Computed values

Calculations on Ni4Pd5Ag [P4/mmm, No. 123] with r²SCAN yield a resistivity times mean free path along worst axis of 14.1 ×10⁻¹⁶ Ω m² and a spin polarisation of current of 47 %.
With r²SCAN, we obtain for LaCu5In7 [Imm2] an energy of formation of -0.17 eV per atom.